Computed values

| Formula | Symmetry | Case | Theory | Remark | Result |
|---|---|---|---|---|---|
| the aqueous half-reaction [AsO2(C2O4)(OH)]²⁻ + 2 H⁺ + 2 e⁻ ⇌ [AsO(C2O4)(OH)]²⁻ + H2O | - | ligand, in any protonation state: oxalate | r2SCAN-D4/SMD//B3LYP-D4 with 12 explicit outer waters | the method's mean absolute error on like measurements is 0.30 V | standard reduction potential vs SHE 0.35 V |
| gaseous Ni(CO) | - | name: carbonylnickel | CCSD(T)//ωB97X-D3(BJ) | - | adiabatic electron affinity 0.70 eV |
| pristine (001) facet of m-HfO₂ | - | C atom (bonded to 3 H and N; C-N 1.50 Å; one of 2 alike) of intact adsorbed SiMe2(NMe2)2, surface coverage 0.95 nm⁻² | r2SCAN+rVV10 | the surface is metastable, as it has a lower form; a bond of the surface opens | shortest bond length C-H 1.09 Å; longest bond length C-H 1.10 Å; height above the adsorbate-free surface's top heavy atom 1.6 Å |
| Si(100)-(2×1) surface with every surface dimer terminated by one Cl per atom | - | etch step Cl(g) → Cl (on its neighbour Si), with none of the surface's bonds parted (the first reaction of Cl• near the C-Si back bond of (*Si)2(*SiCl)CCl; C in place of the reacting Si atom), surface area of 1.18 nm² per cell | r2SCAN+rVV10 | not checked against measurements; a structure isn't fully relaxed; its electronic state is in doubt; without the halogen atom's spin-orbit coupling | reaction energy (from the separated reactants to the product) -1.52 eV |
| zircon-type ZrSiO₄ | - | interstitial Ru atom, ground-state configuration along the migration path | r2SCAN meta-GGA | a rival form or path lies close; the supercell may bias an open shell's anisotropy; not checked against measurements | lowest principal value of the elastic dipole (positive if it expands the crystal) (charge +1, Fermi level at the valence band top) 7.3 eV; middle principal value of the elastic dipole (positive if it expands the crystal) (charge +1, Fermi level at the valence band top) 13.1 eV; highest principal value of the elastic dipole (positive if it expands the crystal) (charge +1, Fermi level at the valence band top) 18.0 eV |
| tungsten silicide (WSi₂) | I4/mmm, No. 139 | 0.2 at% Si above stoichiometry | RPBE + transition-state theory with r2SCAN vibrations | the same calculation in r2SCAN missed its lab check on diffusion in compounds; a lower path may exist; may not be converged with the cell's size | Arrhenius activation energy at 300 °C of the net-transport (not tracer) diffusivity of whole formula units (along c) 7.07 eV; log10 of the net-transport (not tracer) diffusivity of whole formula units in cm²/s at 100 °C (along c) -94.7; log10 of the net-transport (not tracer) diffusivity of whole formula units in cm²/s at 300 °C (along c) -61.4; log10 of the net-transport (not tracer) diffusivity of whole formula units in cm²/s at 400 °C (along c) -52.2 |
| gas-phase dissociative electron attachment e⁻ + AsMe2(NiPr2) → AsMe(NiPr2) + CH3⁻ | - | - | ωB97M-V//ωB97X-D3(BJ) | not checked against measurements | thermochemical threshold energy at 0 K 2.59 eV |
| regular As–As bond with 2 extra H near the interface of As-terminated GaAs(001) capped by Al₂O₃ | - | 1.0 Å deep in GaAs, interface 1, top As-terminated GaAs(001)/Al₂O₃ interface | HISS | one site in one model; not checked against measurements | passivation reaction energy (negative if exothermic) exchanging atoms with H2 molecules (Fermi level at mid-gap of GaAs) 0.03 eV |